BiSbS$_{3}$ (Pnma); r2SCAN and r2SCAN+rVV10; maximum polar LO phonon wavenumber 314 cm⁻¹
YAgTeSe (P2$_{1}$), absolute temperature 300 K; r2SCAN+rVV10; median free path of the heat carriers 24 nm; median group velocity of heat-carrying phonons 1.7 km s⁻¹; median lifetime of the phonons responsible for heat conduction 14 ps
luzonite-type InGa$_{3}$N$_{4}$; r²SCAN; elastic constant C$_{11}$ 251 GPa; elastic constant C$_{12}$ 144 GPa; elastic constant C$_{44}$ 131 GPa
ZnIn$_{2}$TeSe$_{3}$ (P1); HSE06 + SOC; intrinsic carrier conc. (T = 900 K) 1.3e+15 per cm³
NdPS (Pnma), absolute temperature 600 K; r²SCAN; median free path of the heat carriers 18 nm; median group velocity of heat-carrying phonons 2.6 km s⁻¹; median lifetime of the phonons responsible for heat conduction 6.4 ps
La$_{2}$GeI$_{2}$ (R-3m), absolute temperature 300 K; r2SCAN+rVV10; median group speed of heat-carrying modes in the direction of poorest heat conduction 0.76 km s⁻¹; median heat-carrier lifetime in the least thermally conductive direction 60 ps
indium aluminum arsenide (In$_{2}$AlAs$_{3}$) (I-4m2); r²SCAN; powder d$_{eff}$ 69.9 pm/V; largest second-harmonic generation d coefficient for all-parallel polarisations 95.6 pm/V; Miller's rule coefficient Δ 0.080 pm/V
MgGa$_{2}$GeO$_{6}$ (C2/c), absolute temperature 300 K; r²SCAN; third-order anharmonic force in classically sampled thermal configurations as a percent of the harmonic force 15; four-phonon share of heat-carrying phonon scattering in per cent 8; coherence contribution to lattice thermal conductivity in percent 18